Simulation summary

Compound; System; Functional; Remark; Initial-state W 4f binding-energy shift from the perfect crystal (mean over 3 atoms 1.9 Å from the defect's centre) [eV]; Initial-state Se 3d binding-energy shift from the perfect crystal (mean over 6 atoms 3.6 Å from the defect's centre) [eV]; Initial-state Se 3d binding-energy shift from the perfect crystal (mean over 6 atoms 3.7 Å from the defect's centre) [eV]
2H-WSe₂; pair made of N incorporated on the Se sublattice and a Se monovacancy, polytype 2H, measured unit-cell dimensions, charge q = +1; DFT-r2SCAN; such values missed their lab check, which had only other elements; 0.73; 0.52; 0.44